Calculated properties

gaseous InCl2(iPr-amd)⁻ (doublet, anion of: dichloro(N,N'-diisopropylacetamidinato)indium) was studied in ωB97X-D3(BJ), where its Hirshfeld charge on the In atom equals 0.32 e, its least positive Hirshfeld charge on one Cl atom equals -0.44 e, its most positive Hirshfeld charge on one Cl atom equals -0.42 e, its Hirshfeld charge on the N,N'-diisopropylacetamidinato ligand equals -0.46 e, its Hirshfeld spin population on the In atom equals 0.64 and its lowest Hirshfeld spin population on one Cl atom equals 0.08.